Simulation summary

diamond cubic silicon, N–C defect pair (N_i–C_i), charge 0, spin 1/2, about Cs symmetry, nucleus: C with 3 Si at 1.79 to 1.84 Å, part of the defect and with the most spin
functional: r²SCAN on HSE06 geometries
Voronoi atomic spin population ρ: 0.548 electrons

4H-silicon carbide in No. 186, vacancy–vacancy defect pair (Va_Si–Va_C), 4H polytype, charge +1, spin 3/2, on the hexagonal site of C and the hexagonal site of Si, about C3v symmetry, nucleus: Si with 4 C at 1.84 to 1.90 Å, 1.84 Å from the atom with the most spin, mean of 6 alike
functional: PBEsol on HSE06 geometries
remark: a state with opposed spins is lower; not HSE06's ground state; not a gapped ground state in this method
Voronoi atomic spin population ρ: 0.017 electrons

α-quartz silica in No. 154, Sb substituting for Si, charge 0, spin 1/2, about C1 symmetry, nucleus: Si with 4 O at 1.61 to 1.62 Å, 3.34 Å from the atom with the most spin
functional: DD-PBE0 on HSE06 geometries
Voronoi atomic spin population ρ: 0.003 electrons

zincblende Si0.5Ge0.5 in No. 216, H–P defect pair (H_i–P_Si), an ordered alloy, charge +1, spin 1/2, about C3v symmetry, nucleus: Ge with 1 H at 1.85 Å and 3 Si at 2.36 Å, with the most spin
functional: PBEsol on HSE06 geometries
remark: this charge is never the stable one
Voronoi atomic spin population ρ: 0.219 electrons

monoclinic hafnium oxide in No. 14, Mo at an interstitial site, charge -3, spin 1/2, about C1 symmetry, nucleus: Hf with 7 O at 2.06 to 2.34 Å and 1 Mo at 2.73 Å, 2.73 Å from the atom with the most spin
functional: PBEsol on HSE06 geometries
remark: this charge is never the stable one
Voronoi atomic spin population ρ: 0.044 electrons

sinoite (disilicon dinitride oxide), Ge substituting for Si, charge -1, spin 1/2, about C1 symmetry, nucleus: Si with 1 O at 1.64 Å and 3 N at 1.67 to 1.73 Å, 3.01 Å from the atom with the most spin
functional: DFT-HSE06
remark: this charge is never the stable one
Voronoi atomic spin population ρ: 0.008 electrons
s-orbital spin population in the atom's PAW sphere: -0.001 electrons
N_p↑ − N_p↓ in the atom's PAW sphere: 0.001 electrons
atomic d spin population ρ_d (PAW sphere): 0.003 electrons

beta-silicon nitride, vacancy–Si defect pair (Va_N–Si_N), charge -3, spin 1/2, on the N site with 3 Si at a mean 1.74 Å and the N site with 3 Si at a mean 1.74 Å, about C1 symmetry, nucleus: Si with 2 N at 1.79 to 1.83 Å and 2 Si at 2.18 to 2.34 Å, 2.34 Å from the atom with the most spin
functional: DD-PBE0 on HSE06 geometries
Voronoi atomic spin population ρ: 0.183 electrons

IGZO (InGaZnO4) in No. 10, vacancy–Hf defect pair (Va_In–Hf_In), Ga and Zn ordered in rows, charge -1, spin 1/2, on the In site with 6 O at a mean 2.19 Å and the In site with 6 O at a mean 2.19 Å, about C1 symmetry, nucleus: In with 6 O at 2.14 to 2.22 Å, 5.07 Å from the atom with the most spin
functional: DFT-HSE06
Voronoi atomic spin population ρ: 0.000 electrons

cubic gallium phosphide, Ga self-interstitial, charge 0, spin 1/2, about Cs symmetry, nucleus: P with 4 Ga at 2.36 to 2.38 Å, 3.45 Å from the atom with the most spin, mean of 2 alike
functional: DFT-HSE06
remark: this charge is never the stable one; the state is in doubt
Voronoi atomic spin population ρ: 0.019 electrons
s-orbital spin population in the atom's PAW sphere: 0.003 electrons
N_p↑ − N_p↓ in the atom's PAW sphere: 0.003 electrons
atomic d spin population ρ_d (PAW sphere): 0.002 electrons